First-principles data

Calculations on the reaction CNH2* → CNH* + H* on Si-terminated Mo3Si(110) with harmonic transition-state theory on rev-vdW-DF2 (remark: this method missed its lab check on barriers) yield a decadic logarithm of the forward rate coefficient in s⁻¹ at 200 °C of 3.6, a decadic logarithm of the forward rate coefficient in s⁻¹ at 300 °C of 5.3, a decadic logarithm of the forward rate coefficient in s⁻¹ at 400 °C of 6.5 and a common logarithm of the rate constant of the back reaction in s⁻¹ per site, at 300 °C and unit coverages of 6.2. With harmonic transition-state theory on RPBE//rev-vdW-DF2, we obtain for the reaction SiI* → I* + Si* on Si-terminated TiSi(210) (axes b < c < a) a decadic logarithm of the forward rate coefficient in s⁻¹ at 200 °C of 11.1, a decadic logarithm of the forward rate coefficient in s⁻¹ at 300 °C of 11.3, a decadic logarithm of the forward rate coefficient in s⁻¹ at 400 °C of 11.5 and a common logarithm of the rate constant of the back reaction in s⁻¹ per site, at 300 °C and unit coverages of 9.7. With harmonic transition-state theory on RPBE//rev-vdW-DF2, we obtain for the reaction MoO2F2* + B* → MoO2F* + BF* on Mo(110) precovered with 23.2 B per nm² (cell cross-section 1.12 nm^2) (remark: may be too fast, as any rise to the separated fragments isn't counted) a log10(k_f/s⁻¹) at 200 °C, per site at unit coverages of 4.4, a log10(k_f/s⁻¹) at 300 °C, per site at unit coverages of 5.8 and a log10(k_f/s⁻¹) at 400 °C, per site at unit coverages of 6.8. With harmonic transition-state theory on RPBE//rev-vdW-DF2, we obtain for the reaction Zn(C2H5)* → Zn* + C2H5* on Ni(111) a decadic logarithm of the forward rate coefficient in s⁻¹ at 200 °C of 0.5, a decadic logarithm of the forward rate coefficient in s⁻¹ at 300 °C of 2.6, a decadic logarithm of the forward rate coefficient in s⁻¹ at 400 °C of 4.0 and a common logarithm of the rate constant of the back reaction in s⁻¹ per site, at 300 °C and unit coverages of 8.4. With harmonic transition-state theory on rev-vdW-DF2, we obtain for the reaction Ru(cyclo[CCHCHCHCHCH])(chd)* → Ru(chd)* + cyclo[CCHCHCHCHCH]* on Ru(0001) precovered with 7.5 CO per nm² (1.59 nm² cell, chd: 1,3-cyclohexadiene) (remark: this method missed its lab check on clean surfaces' barriers) a decadic logarithm of the forward rate coefficient in s⁻¹ at 200 °C of 6.8, a decadic logarithm of the forward rate coefficient in s⁻¹ at 300 °C of 7.8, a decadic logarithm of the forward rate coefficient in s⁻¹ at 400 °C of 8.6 and a common logarithm of the rate constant of the back reaction in s⁻¹ per site, at 300 °C and unit coverages of 8.8. Calculations on the reaction AlH(CH3CH(CH3)O)* → Al(CH3CH(CH3)O)* + H* on Al-terminated Al3Ti(110) with harmonic transition-state theory on rev-vdW-DF2 (remark: this method missed its lab check on barriers) yield a decadic logarithm of the forward rate coefficient in s⁻¹ at 200 °C of 5.0, a decadic logarithm of the forward rate coefficient in s⁻¹ at 300 °C of 6.6, a decadic logarithm of the forward rate coefficient in s⁻¹ at 400 °C of 7.7 and a common logarithm of the rate constant of the back reaction in s⁻¹ per site, at 300 °C and unit coverages of 10.7. With harmonic transition-state theory on r2SCAN+rVV10//rev-vdW-DF2, we obtain for AlH2I* → AlH2* + I* on Al/Rh-terminated RhAl(110) (remark: the same calculation in rev-vdW-DF2 missed its lab check on barriers; a bond is so stretched that an adsorbate may be little more than its pieces; the barrier may be far too high, as the path may not begin at the reactant's lowest pose; the saddle is mainly another motion than the bond's breaking) a decadic logarithm of the forward rate coefficient in s⁻¹ at 200 °C of 3.7, a decadic logarithm of the forward rate coefficient in s⁻¹ at 300 °C of 5.1 and a decadic logarithm of the forward rate coefficient in s⁻¹ at 400 °C of 6.1. With harmonic transition-state theory on rev-vdW-DF2, we obtain for *CHC(O)CH2O → *CH2C(CH)O + *O over Cu(111) (remark: this method missed its lab check on barriers) a decadic logarithm of the forward rate coefficient in s⁻¹ at 200 °C of 2.3, a decadic logarithm of the forward rate coefficient in s⁻¹ at 300 °C of 4.2, a decadic logarithm of the forward rate coefficient in s⁻¹ at 400 °C of 5.6 and a common logarithm of the rate constant of the back reaction in s⁻¹ per site, at 300 °C and unit coverages of 8.2. With harmonic transition-state theory on r2SCAN+rVV10//rev-vdW-DF2, we obtain for the reaction RhO(Cp)* → Rh(Cp)* + O* on Rh(111) (remark: the same calculation in rev-vdW-DF2 missed its lab check on barriers; the slab's lower magnetic state isn't used) a decadic logarithm of the forward rate coefficient in s⁻¹ at 200 °C of 11.6, a decadic logarithm of the forward rate coefficient in s⁻¹ at 300 °C of 11.8, a decadic logarithm of the forward rate coefficient in s⁻¹ at 400 °C of 12.0 and a common logarithm of the rate constant of the back reaction in s⁻¹ per site, at 300 °C and unit coverages of 9.0. Calculations on loss of one Cl atom from adsorbed Al(CH3)ClF to the surface, forming Al(CH3)F* and Cl*, on Al-terminated Al3Ta(110) with harmonic transition-state theory on RPBE//rev-vdW-DF2 yield a decadic logarithm of the forward rate coefficient in s⁻¹ at 200 °C of 6.7, a decadic logarithm of the forward rate coefficient in s⁻¹ at 300 °C of 7.7, a decadic logarithm of the forward rate coefficient in s⁻¹ at 400 °C of 8.4, a common logarithm of the rate constant of the back reaction in s⁻¹ per site, at 300 °C and unit coverages of 10.9 and a log10 of the reaction probability per gas-surface collision at 300 °C of 0.0. With harmonic transition-state theory on rev-vdW-DF2, we obtain for the reaction Ti(CH3)* → Ti(CH2)* + H* on Si-terminated C49-TiSi2(021) (axes a < c < b) (remark: this method missed its lab check on barriers; the barrier may be too low, as DFT didn't follow the whole path) a decadic logarithm of the forward rate coefficient in s⁻¹ at 200 °C of 4.5, a decadic logarithm of the forward rate coefficient in s⁻¹ at 300 °C of 5.9, a decadic logarithm of the forward rate coefficient in s⁻¹ at 400 °C of 6.9 and a common logarithm of the rate constant of the back reaction in s⁻¹ per site, at 300 °C and unit coverages of 6.2. With harmonic transition-state theory on r2SCAN+rVV10//rev-vdW-DF2, we obtain for CH3CHCHCH(ads) → CH3CCHCH(ads) + H(ads) on Si-terminated PtSi(011) (axes b < a < c) (remark: the same calculation in rev-vdW-DF2 missed its lab check on barriers; the barrier may be too low, as DFT didn't follow the whole path) a decadic logarithm of the forward rate coefficient in s⁻¹ at 200 °C of -0.8, a decadic logarithm of the forward rate coefficient in s⁻¹ at 300 °C of 1.6, a decadic logarithm of the forward rate coefficient in s⁻¹ at 400 °C of 3.3 and a common logarithm of the rate constant of the back reaction in s⁻¹ per site, at 300 °C and unit coverages of 1.2. Calculations on the reaction SiHI2* → SiI2* + H* on Si-terminated CoSi2(111) with harmonic transition-state theory on optB88-vdW//rev-vdW-DF2 (remark: the same calculation in rev-vdW-DF2 missed its lab check on barriers) yield a decadic logarithm of the forward rate coefficient in s⁻¹ at 200 °C of 9.3, a decadic logarithm of the forward rate coefficient in s⁻¹ at 300 °C of 9.9, a decadic logarithm of the forward rate coefficient in s⁻¹ at 400 °C of 10.3 and a common logarithm of the rate constant of the back reaction in s⁻¹ per site, at 300 °C and unit coverages of 8.5. Calculations on the reaction SiFI* → SiI* + F* on Si-terminated IrSi(011) (axes b < a < c) with harmonic transition-state theory on rev-vdW-DF2 (remark: this method missed its lab check on barriers) yield a decadic logarithm of the forward rate coefficient in s⁻¹ at 200 °C of 7.1, a decadic logarithm of the forward rate coefficient in s⁻¹ at 300 °C of 8.1 and a decadic logarithm of the forward rate coefficient in s⁻¹ at 400 °C of 8.7. Calculations on Hf(NH2)Br* → Hf(NH2)* + Br* on Hf/N-terminated HfN(100) with harmonic transition-state theory on r2SCAN+rVV10//rev-vdW-DF2 (remark: the same calculation in rev-vdW-DF2 missed its lab check on barriers; the program warned about an electronic state) yield a decadic logarithm of the forward rate coefficient in s⁻¹ at 200 °C of 1.8, a decadic logarithm of the forward rate coefficient in s⁻¹ at 300 °C of 3.7, a decadic logarithm of the forward rate coefficient in s⁻¹ at 400 °C of 5.0 and a common logarithm of the rate constant of the back reaction in s⁻¹ per site, at 300 °C and unit coverages of 10.8. Calculations on the elementary step cyclo[CH(SiH2)CHCHCHCH]* → cyclo[CH(SiH)CHCHCHCH]* + H* on the Co/Si-terminated CoSi(100) surface with harmonic transition-state theory on r2SCAN+rVV10//rev-vdW-DF2 (remark: the same calculation in rev-vdW-DF2 missed its lab check on barriers; the slab's lower magnetic state isn't used) yield a decadic logarithm of the forward rate coefficient in s⁻¹ at 200 °C of 9.8, a decadic logarithm of the forward rate coefficient in s⁻¹ at 300 °C of 10.5 and a decadic logarithm of the forward rate coefficient in s⁻¹ at 400 °C of 11.0.